romarchite (SnO), Ga substituting for Sn by HSE06 -> net spin moment (charge +1) 0 μB, net spin moment (charge 0) 1 μB, net spin moment (charge -1) 0 μB
Y4Hf3O12 (P-1), H interstitial by DD-RSH-CAM -> transition level above valence band (+1/-1) 4.52 eV, transition level below conduction band (+1/-1) 2.85 eV
CdSb-type ZnAs, P substituting for As, in the growth that favours it most by r2SCAN with HSE06 band edges -> formation energy with Fermi level at valence band top (charge 0) 0.15 eV
AlN, Ru hopping between interstitial positions, +2 charge state by HSE06 (remark: this method missed its lab check) -> migration barrier (within the (0 0 1) plane) 3.46 eV
L21 YPd2In, neutral Y vacancy, Y-rich by r2SCAN -> unrelaxed formation energy 3.77 eV, change of net moment 0.0 μB
(100)-oriented NaYTiO4 surface (Pbcm), top layer Na, then O by r2SCAN -> outer atoms move out from slab middle (Na) -0.06 Å
ZnAlSbTe (R3m), Mg substituting for Al by HSE06 -> transition level above valence band (0/-1) 0.05 eV, transition level below conduction band (0/-1) 2.00 eV
GaAl3O6 (P-1), neutral Ga vacancy, Ga-rich by r2SCAN -> change of net moment 3 μB
ZnTe (F-43m), Cr migration by the interstitial mechanism, zinc-blende, charge +1, unpaired electrons: 5 by HSE06 -> migration barrier (in all three dimensions) 0.36 eV
orthorhombic CaGeO3 perovskite, Al substituting for Ge, in the growth that favours it most by r2SCAN with HSE06 band edges -> formation energy with Fermi level at valence band top (charge +1) 1.66 eV, formation energy with Fermi level at valence band top (charge 0) 1.78 eV, formation energy with Fermi level at valence band top (charge -1) 2.65 eV
L21 MgNi2Sn, isolated Al solute atom by r2SCAN (remark: it replaces Sn; with a chemical potential of -0.49 eV for the replaced atom) -> heat of solution from its element -1.09 eV
elpasolite Cs2NaScF6 (Fm-3m), Na vacancy by DD-RSH-CAM (remark: further charges may be stable) -> transition level above valence band (+1/0) 3.11 eV, transition level below conduction band (+1/0) 10.16 eV, transition level above valence band (0/-1) 3.48 eV, transition level below conduction band (0/-1) 9.78 eV
ZnSe, Cl substituting for Se next to Cl substituting for Se by r2SCAN -> metastable transition level above valence band (+2/+1) 1.92 eV
Ga7AlO12 (P-1), O vacancy, site 2i at 0.45 0.22 0.44 by r2SCAN with HSE06 band edges (remark: further charges may be stable) -> transition level above valence band (+2/0) 2.85 eV, transition level below conduction band (+2/0) 1.53 eV
Sr2GaTaO6 (I4/m), Ta on Ga's site, in the growth that favours it most by r2SCAN with HSE06 band edges (remark: further charges may be stable) -> formation energy with Fermi level in mid gap -1.13 eV
monoclinic HfO2 (P21/c), N interstitial by HSE06 (remark: N_i can rearrange into a lower defect) -> transition level above valence band (+3/+2) 0.93 eV, transition level below conduction band (+3/+2) 4.75 eV, transition level above valence band (+2/+1) 2.00 eV, transition level below conduction band (+2/+1) 3.69 eV, transition level above valence band (+1/0) 2.51 eV, transition level below conduction band (+1/0) 3.18 eV
AgCu2PS4 (Pmn21), native S interstitial by r2SCAN with HSE06 band edges -> emission width at 300 K (hole capture at charge -2) 0.25 eV
(010)-oriented Sr2VO4Cl surface (Pbcm), top layer Sr, then 2 O by r2SCAN -> filled surface states above valence top 0.20 eV, tensile surface stress averaged over directions -0.6 N/m
(010)-oriented MgZn2Se3 surface (Cc), top layer Zn2Se2, then MgZnSe2, from the bulk band edges by r2SCAN -> ionization potential 6.25 eV
BaGe4O9 (P321), As on Ge's site, site 2d at 1/3 2/3 0.1, in the growth that favours it most by r2SCAN with HSE06 band edges -> formation energy with Fermi level at valence band top (charge +1) -2.87 eV, formation energy with Fermi level at valence band top (charge -1) 6.44 eV
CuIn2PSe2 (I-4m2), neutral Cu vacancy, Cu-rich by r2SCAN+rVV10 -> formation energy 0.33 eV
orthorhombic CaZrO3, Li substituting for Ca by DD-RSH-CAM -> emission width at 300 K (electron capture at charge 0) 0.77 eV
(001)-oriented LaCuOSe surface (P4/nmm), top layer half a plane of Cu, then Se, from the bulk band edges by HSE06 -> ionization potential 5.62 eV
rutile SnO2 (P42/mnm), tin–oxygen divacancy by HSE06 (remark: the host may rearrange around v_O–v_Sn(+1); v_O–v_Sn can rearrange into a lower defect) -> transition level above valence band (+1/-1) 1.65 eV, transition level below conduction band (+1/-1) 1.19 eV
Cd2Ge2As3P (C2), Ge-on-Cd antisite defect by r2SCAN+rVV10 with HSE06 band edges (remark: further charges may be stable) -> emission width at 300 K (hole capture at charge +1) 0.27 eV
NdCuS2 (P21/c), hole trapped by its own lattice distortion by r2SCAN (remark: no self-trapped carrier was found) -> trapping energy 0.00 eV
fischesserite (Ag3AuSe2), native Au interstitial, in the growth that favours it most by r2SCAN with HSE06 band edges -> formation energy with Fermi level in mid gap 0.77 eV
GaSe (C2/m), Br substituting for Se, site 4i at 0.04 0 0.33 by r2SCAN+rVV10 with HSE06 band edges -> zero phonon line (hole capture at charge -1) 1.24 eV, relaxation energy (hole capture at charge -1) 0.67 eV, mean phonon energy (hole capture at charge -1) 15 meV, lower bound on the Huang Rhys factor (hole capture at charge -1) 43.9, classical barrier to nonradiative capture (hole capture at charge -1) 0.12 eV, emission peak if radiative (hole capture at charge -1) 0.58 eV
(100)-oriented Mg3Au2Sn surface (P4/mmm), top layer half a plane of Au2Sn, then 3 Mg by r2SCAN -> work function 4.29 eV
K2TeO3 (P-3), H interstitial by r2SCAN with HSE06 band edges -> unpaired electrons (charge +1) 0.00, unpaired electrons (charge 0) 1, unpaired electrons (charge -1) 0.00
Cu2HgSiTe2S2 (C2), Fe on Cu's site, in the growth that favours it most by r2SCAN with HSE06 band edges -> formation energy with Fermi level in mid gap 0.63 eV
Ag2In2Te3S (C2), N substituting for S by r2SCAN+rVV10 with HSE06 band edges -> transition level above valence band (0/-1) 0.04 eV, transition level below conduction band (0/-1) 1.02 eV